First-principles data

PET-OMAD-S (machine-learned potential) predicts that tetragonal SnInZn₂Ba in P4/nmm, no. 129 has an E_form of -0.40 eV per atom.

PBEsol gives TeSeO4 in Ima2 an E_form of -0.97 eV per atom.

BEEF-vdW predicts that Y5P4Sb in R-3m (remark: doubtful: it includes the strain energy of another functional's geometry) has an E_form of -1.54 eV per atom.

mBEEF gives monoclinic InHg₂AgSeS₃ in Cm, no. 8 an E_form of -0.34 eV per atom.

SevenNet-0 (machine-learned potential) gives BaSrMg5Ag5 in Pmmm an E_form of -0.25 eV per atom.

HSE06 predicts that In4Te3S in Pm (remark: doubtful: it includes the strain energy of another functional's geometry) has an E_form of -0.38 eV per atom.

PBEsol+D3(BJ) gives orthorhombic SnAu₆Ag₂ in Imm2, no. 44 (remark: doubtful: it includes the strain energy of another functional's geometry) an E_form of -0.03 eV per atom.

PET-OMAD-S (machine-learned potential) predicts that Sr4Mg3Ag in P4/mmm has an E_form of -0.09 eV per atom.

LDA predicts that arsenopyrite-type rhodium diphosphide has an E_form of -0.77 eV per atom.

MACE-MPA-0 (machine-learned potential) predicts that BaPdSbO6 in P312 has an E_form of -1.53 eV per atom.

r2SCAN+SOC gives hexagonal GaInHf₄N₂ in P-6m2, no. 187 (remark: doubtful: it includes the strain energy of another functional's geometry) an E_form of -1.18 eV per atom.

OFR2 gives tetragonal Pt₂IrNb₃ in P4/mmm, no. 123 (remark: doubtful: it includes the strain energy of another functional's geometry) an E_form of -0.65 eV per atom.

PET-OMat-S (machine-learned potential) predicts that monoclinic Sn₃InAl₂Ir₄ in Pm, no. 6 has an E_form of -0.36 eV per atom.

LDA gives orthorhombic GaSc₃O in Cmcm, no. 63 (remark: doubtful: it includes the strain energy of another functional's geometry) an E_form of -1.73 eV per atom.

optB88-vdW predicts that Ni2CuIn in I4/mmm has an E_form of -0.01 eV per atom.

PET-OMat-S (machine-learned potential) gives monoclinic Ga₃AuHf₃ in C2/m, no. 12 an E_form of -0.49 eV per atom.